Simulation summary

We ran r²SCAN on La3Pd20Si6 in Fm-3m and found that its volume is 16.3 Å^3/atom.
When AgCuGa₂Se₄ in I-4, tetragonal is calculated with an optimally tuned hybrid (PBE-based, with a spin-orbit correction), the calculated Eg,dir − Eg,fund (OT hybrid functional) is 0.00 eV.
When AgCdGaTe₃ in Cm, monoclinic is calculated with r2SCANh, the ΔEf is -0.44 eV per atom.
We ran an optimally tuned hybrid (PBE-based, with a spin-orbit correction) on SrCd2Cl6 in P-31m and found that its calculated Eg,dir − Eg,fund (OT hybrid functional) is 0.22 eV.
We ran r²SCAN on the (001) face of LiSr₂Ga₇ in C222, orthorhombic and found that its surface energy is 0.88 J/m^2.
We ran PBEsol on Rh₂BiSb in P-6m2, hexagonal and found that its volumetric mass density is 11.30 g/cm^3, its energy above the convex hull of competing phases is 23 meV/atom and its total DOS at the Fermi energy is 0.56 per eV per atom.
When the (211) face of Ru₁₆GaSi₁₅ in Fm-3m, cubic is calculated with r²SCAN, the surface energy is 2.12 J/m^2.
When chromium titanium aluminium carbide (TiCr₂AlC₂) in P6₃/mmc, hexagonal is calculated with r²SCAN, the volume is 11.1 Å^3/atom.
We ran RPBE on the (10-10) surface of Zr9Mo4B in P63/mmc (remark: on the first side of (10−10), next to Zr) and found that its DFT-RPBE NH₃ dissociation barrier relative to the adsorbed molecule is 0.69 eV and its transition-state energy ETS for dissociative adsorption of NH₃ with the RPBE functional is -0.105 eV.
When the (0001) surface of Ni5O8 in R-3m is calculated with r2SCAN+U+rVV10, the surface energy is 1.18 J/m^2.
We ran HSE06 on Ag₂GaAlTe₄ in I-4, tetragonal and found that its magnetization M is 0.00 μ_B/atom.
We ran r2SCAN+rVV10 on Bi₃WO₇ in C2, monoclinic and found that its maximum magnetic moment on an individual atom is 0.36 μ_B, its saturation magnetic polarisation Js is 0.00 T and its E(lowest non-FM order) − E(FM) is -5 meV per magnetic atom.
We ran HSE06 on rubidium lead trichloride (RbPbCl₃) in Pnma, orthorhombic and found that its calculated direct band gap is 4.41 eV.
When Cs₈CoAu₈I₁₆Br₇ in P1, triclinic is calculated with r2SCAN+rVV10, the volumetric mass density is 5.70 g/cm^3, the energy above the convex hull of competing phases is 75 meV/atom and the cohesive energy (E_coh) is 2.71 eV per atom.
We ran r²SCAN on Al₇IrW₁₂O₄₈ in P1, triclinic and found that its volume is 15.6 Å^3/atom.
We ran r²SCAN on Rh₃ZnAl₂ in P-3m1, trigonal and found that its shear elastic modulus is 112 GPa and its modulus of elasticity in tension is 285 GPa.
When AgCuHgSnTe₄ in I-4, tetragonal is calculated with HSE06, the calculated band gap Eg is 0.26 eV.
We ran r2SCAN+rVV10 on the (110) face of Cu₂ZnSiTeS₃ in Cm, monoclinic (remark: from the mean of two faces 1.0 eV apart) and found that its depth of the conduction band minimum below the vacuum level in semilocal DFT is 3.61 eV and its semi-local DFT ionization potential (IP) is 4.91 eV.
We ran HSE06 on α-strontium monoaluminate and found that its ΔEf is -3.17 eV per atom. Experiment gives it a formation enthalpy of -2340.5 kJ/mol (298 K).
We ran r²SCAN on Ba₂GdO₄ in I4/mmm, tetragonal and found that its volume is 18.5 Å^3/atom.
When Ce₃CuSi₂ in Pnma, orthorhombic is calculated with r2SCAN+rVV10 (remark: the magnetic order is undecided), the magnetization M is 0.26 μ_B/atom.
We ran r2SCAN+rVV10 on the (211) face of chalcopyrite lithium aluminum ditelluride and found that its surface energy is 0.58 J/m^2.
When ScZr2In in P4/mmm is calculated with r2SCAN+rVV10, the shear elastic modulus is 42 GPa and the modulus of elasticity in tension is 109 GPa.
We ran r²SCAN on Zr₂MoIn in P4/mmm, tetragonal and found that its elongation of the Wulff shape is 1, its flatness of the Wulff construction is 1.24, its dominant facet family's share of the equilibrium crystal shape (ECS) area is 26 %, its average surface energy γ_avg of the Wulff particle is 1.82 J/m^2, its formation energy at a particle size of 5 nm is 0.014 eV per atom and its sphericity of the Wulff shape is 0.95.
We ran r²SCAN on V₅P₃N in P6₃/mcm, hexagonal and found that its shear elastic modulus is 102 GPa and its modulus of elasticity in tension is 262 GPa.
When Sc3MgIn4 in I4/mmm is calculated with r²SCAN, the shear elastic modulus is 43 GPa and the modulus of elasticity in tension is 107 GPa.
When Hf₂ZrN₄ in Pnma, orthorhombic is calculated with HSE06, the calculated direct band gap is 1.99 eV and the calculated band gap including spin-orbit coupling is 1.99 eV.
We ran r²SCAN on the (10-12) surface of HfTiB4 in P6/mmm and found that its surface energy is 3.13 J/m^2.
We ran HSE06 on Sr2SmBiO6 in P21/c (remark: 4f levels left out) and found that its calculated band gap Eg is 3.83 eV.
When the (017) face of La₃Ni₄P₄ in Immm, orthorhombic is calculated with the study of adsorption in HSE06+D4 (starting from r2SCAN's structures), the HSE06-D4 adsorption energy of COOH is -2.77 eV, the ΔEad(COOH) − ΔEad(HCOO) from D4-corrected HSE06 is 0.57 eV and the HSE06-D4 adsorption energy of HCOO is -3.34 eV.
When Zn₂V₄O₉ in P-1, triclinic is calculated with r2SCAN+U, the magnetization M is 0.40 μ_B/atom.
We ran r²SCAN on the (112) surface of Ca2Cu2Ga in Immm and found that its surface energy is 0.89 J/m^2.